hexagonal GeSb$_{4}$Te$_{7}$, substitutional palladium impurity at the antimony site (site 2 of 2), 1 in 16 / MACE-MPA-0 (machine-learned potential) (remark: doubtful: it includes the strain energy of another functional's geometry) / substitution energy: -0.04 eV
CaMg$_{3}$ (P6$_{3}$/mmc, No. 194) / optB88-vdW / density of states within about 0.4 eV of the Fermi level: 0.613 states/eV per atom
C14 Laves phase ScTc$_{2}$ (10$\bar{1}$0) (P6$_{3}$/mmc, No. 194), 13.5 Å film / PBEsol / work function: 3.74 eV
La3Ni2Ge2 (Immm) / r2SCAN / lattice constant a: 4.318 Å / lattice constant b: 4.356 Å / lattice constant c: 17.64 Å / density: 6.798 g/cm³ / mean distance to the nearest neighbour: 2.679 Å / shortest distance between two atoms: 2.393 Å
Mo$_{6}$NbTa (P4/mmm, No. 123) / r2SCAN / lattice constant a: 4.500 Å / lattice constant c: 6.371 Å
MgY2Cu2 (P4/mbm), (100) surface, 3.8 Å film / SCAN+rVV10 (remark: doubtful) / density of states within about 0.2 eV of the Fermi level: 0.756 states/eV per atom
GaPd$_{9}$Sn$_{2}$ (P4/mmm, No. 123) / HSE06 / formation energy: -0.65 eV/atom
CuO (P4$_{2}$/mmc, No. 131), substitutional bromine impurity at the oxygen site, 1 in 16 / PBEsol / substitution energy: 2.52 eV
AgTiZr (P4/nmm, No. 129) / PBEsol / formation energy: -0.08 eV/atom
Ca2Rh3Ni (R-3m), Co substituting for Ni, 1 in 4 / HSE06 (remark: doubtful: it includes the strain energy of another functional's geometry) / substitution energy: -0.88 eV
BaCdO$_{2}$ (001) (Pnma, No. 62), 11.9 Å film / HSE06 / surface energy: 0.80 J/m2
CoFe$_{4}$NiPd$_{2}$ (P4/mmm, No. 123), neutral hydrogen interstitial defect, 32-atom cell / PBEsol / density of states within about 0.4 eV of the Fermi level: 0.919 states/eV per atom / spin polarisation near the Fermi level: -40.59 % / net spin moment of the cell: 54.04 μB / largest spin moment on one atom: 2.756 μB
Mn$_{3}$Ni$_{5}$Pt$_{2}$ (Pmmm, No. 47) / MACE-MPA-0 (machine-learned potential) (remark: doubtful: it relaxed to a cell whose proportions differ from the given one's by over 8%) / lowest optical phonon at the zone centre (negative if imaginary): 54.39 cm⁻¹
BiGaO$_{4}$ (010) (Cmmm, No. 65), 10.1 Å film / HSE06 / theoretical smallest direct gap: 1.497 eV
In$_{2}$PdSn$_{4}$Sr$_{2}$ (I4/mmm, No. 139), substitutional lanthanum impurity at the strontium site, 1 in 8 / BEEF-vdW (remark: doubtful: it includes the strain energy of another functional's geometry) / substitution energy: -0.40 eV
CHf$_{3}$Si (Cmcm, No. 63) / r2SCAN / formation energy: -0.89 eV/atom
t-HfO$_{2}$ / CAM-B3LYP / theoretical widest gap near the Fermi level: 9.576 eV / theoretical gap between filled and empty levels: 9.576 eV; vs experiment: HfO2 (amorphous): band gap 5.7 eV (electron energy loss spectroscopy)
Cu2HgSiSTe3 (Cm), Ga substituting for Hg, 1 in 4 / HSE06 (remark: doubtful: it includes the strain energy of another functional's geometry) / substitution energy: 0.41 eV
Co$_{4}$Rh$_{3}$ (Imm2, No. 44) / PBEsol / net magnetic moment: 1.01 μB/atom
AlAs$_{4}$Ga$_{2}$In (I$\bar{4}$, No. 82), neutral indium interstitial, 40-atom cell, from the pure elements / WC (remark: doubtful: it includes the strain energy of another functional's geometry) / formation energy: 3.88 eV
AsNbO4 (P-1), Si substituting for As, 1 in 6 / r2SCAN+rVV10 / theoretical widest gap near the Fermi level: 1.605 eV / theoretical gap between filled and empty levels: 1.605 eV
Ca2Pd2Bi (P4/mbm), (100) surface, 3.9 Å film / r2SCAN / surface energy: 0.86 J/m2
Al$_{2}$Co$_{3}$Mo (110) (P4/mmm, No. 123), 7.7 Å film / PBEsol / density of states within about 0.2 eV of the Fermi level: 0.884 states/eV per atom
In4HgTe3 (P2/c), neutral In vacancy (next to 2 Hg and 4 Te), 32-atom cell, from the pure elements / r2SCAN / formation energy: 0.41 eV